First-principles data

| compound | case | functional | remark | bond dissociation energy at 0 K [eV] |
|---|---|---|---|---|
| gas-phase dissociation SiMe(OH)3 → Si(OH)3 + CH3 | - | PBE0-D3(BJ)//ωB97X-D3(BJ) | not checked against measurements | 3.99 |
| removal of NCO from gaseous VCl3(NCO) to leave VCl3 | - | B2GP-PLYP-D3(BJ)//ωB97X-D3(BJ) | not checked against measurements | 3.62 |
| the gas-phase dissociation SiN → Si + N | parent molecule: silicon mononitride | B2GP-PLYP-D3(BJ)//ωB97X-D3(BJ) | not checked against measurements | 4.28 |
| the gas-phase dissociation MoOCl(NMe2) → MoOCl + NMe2 | - | ωB97M-V//ωB97X-D3(BJ) | not checked against measurements; a ground state's spin is unsure | 3.31 |
| removal of OH from gaseous GeH3(OH) to leave GeH3 | - | PBE0-D3(BJ)//ωB97X-D3(BJ) | not checked against measurements | 4.09 |
| splitting of a free SnBrI2 molecule into neutral SnBrI and I fragments | - | CCSD(T)//ωB97X-D3(BJ) | not checked against measurements | 0.87 |
| the gas-phase dissociation MoCp(NH2) → Mo(NH2) + Cp | - | CCSD(T)//ωB97X-D3(BJ) | not checked against measurements; a structure keeps a stray imaginary mode | 4.05 |
| splitting of a free GeCl3(O2CH) molecule into neutral GeCl2(O2CH) and Cl fragments | - | PBE0-D3(BJ)//ωB97X-D3(BJ) | not checked against measurements | 3.71 |
| the gas-phase dissociation Rh(NH2)(chd) → Rh(NH2) + chd | chd: 1,3-cyclohexadiene | PBE0-D3(BJ)//ωB97X-D3(BJ) | not checked against measurements | 2.96 |
| splitting of a free TaH2F3 molecule into neutral TaH2F2 and F fragments | - | ωB97M-V//ωB97X-D3(BJ) | not checked against measurements | 5.72 |
| gas-phase dissociation iPrOH → (CH3)2COH + H | parent molecule: isopropanol | B2GP-PLYP-D3(BJ)//ωB97X-D3(BJ) | not checked against measurements | 3.87 |
| the gas-phase dissociation RhOBr → RhO + Br | - | PBE0-D3(BJ)//ωB97X-D3(BJ) | not checked against measurements | 2.81 |
| splitting of a free N2H molecule into neutral N2 and H fragments | parent molecule: diazenyl radical | PBE0-D3(BJ)//ωB97X-D3(BJ) | not checked against measurements; the neutral has a lower form | -0.10 |
| gas-phase dissociation SeMe(vinyl) → Se(vinyl) + CH3 | - | B2GP-PLYP-D3(BJ)//ωB97X-D3(BJ) | not checked against measurements | 2.55 |
| splitting of NbI(g) into atomic niobium and atomic iodine | - | ωB97M-V//ωB97X-D3(BJ) | not checked against measurements; includes a large, rough spin-orbit shift | 3.10 |
| splitting of a free IrOBr molecule into neutral IrBr and O fragments | - | ωB97M-V//ωB97X-D3(BJ) | not checked against measurements; unsure, as CCSD(T) disagrees | 4.81 |